SevenNet-0 (machine-learned potential) predicts that niobium monosulfide (#129) has a bulk modulus B_0 of 80 GPa.
PET-OMAD-S (machine-learned potential) gives Cu1 La1 Si1 Zn2 (#44) a bulk modulus B_0 of 88 GPa.
PET-OMat-S (machine-learned potential) gives CoAlF6 (R-3) a bulk modulus B_0 of 34 GPa.
PET-MAD-S 1.6 (machine-learned potential) predicts that Al1 Ga1 In3 Sb5 (#44) has a bulk modulus B_0 of 45 GPa.
DFT (PBEsol) predicts that Ga1 In1 La4 N2 (#187) (with the lattice vectors of Sc4InGaN2) has a bulk modulus B_0 of 201 GPa.
SevenNet-0 (machine-learned potential) predicts that Pd2Fe2Co3 (R3m) has a bulk modulus B_0 of 162 GPa.
r2SCAN meta-GGA predicts that Br2 Fe2 O4 Sr3 (#139) has a bulk modulus B_0 of 43 GPa.
BEEF-vdW predicts that Ba2 Co1 Cu1 N1 (#123) has a bulk modulus B_0 of 54 GPa.